{"formula": "Cu1 Mn1 P1", "sg": "Pnma", "xc": "DFT (r2SCAN)", "Mn 3d partial density of states at the Fermi level per eV per Mn atom": 0.025, "Cu 3d partial density of states at the Fermi level per eV per Cu atom": 0.005, "P 3p partial density of states at the Fermi level per eV per P atom": 0.013}